Crystal & Symmetry & System & Theory & Remark & Surface energy γ [J m⁻²] \\
\hline
Sr3ZnTa2O9 & P-3m1 & (10-11) surface & r²SCAN & - & 1.16 \\
(111) chalcopyrite zinc tin diphosphide surface & #122 & - & r²SCAN & may be polar & 0.96 \\
(114) orthorhombic Au$_2$Rb$_6$Se surface & #71 & - & r2SCAN+rVV10 & - & 0.26 \\
(0001) rhombohedral Be$_3$Mo surface & #166 & - & r²SCAN & - & 2.55 \\
(11$\bar{3}$) monoclinic Sc$_2$MnNiO$_6$ surface & #14 & - & r2SCAN+U & - & 1.57 \\
(100) spinel cadmium indium oxide surface & - & - & r2SCAN+rVV10 & - & 1.35 \\
(001) orthorhombic KCsTe$_3$ surface & #36 & - & r²SCAN & - & 0.16 \\
(010) orthorhombic In$_4$BaSe$_7$ surface & #31 & - & r²SCAN & - & 0.45 \\
ThRu2 & Fd-3m & (311) surface & r²SCAN & - & 1.80 \\
HfPdAl & Amm2 & (010) surface & r²SCAN & - & 1.83 \\
(10$\bar{1}$4) rhombohedral Mg$_4$NaAs$_3$ surface & #166 & - & r²SCAN & - & 0.54 \\
(101) orthorhombic LaAsTe surface & #62 & - & r²SCAN & - & 0.67 \\
(10$\bar{1}$1) hexagonal BiAlMg$_{14}$ surface & #187 & - & LDA & - & 0.68 \\
(510) monoclinic Sn$_4$Fe$_3$ surface & #12 & - & r²SCAN & - & 0.99 \\
(100) B-ditantalum pentoxide surface & #15 & - & r²SCAN & - & 1.02 \\
(100) monoclinic Ir$_3$Ba$_2$O$_8$ surface & #12 & - & r²SCAN & - & 0.69 \\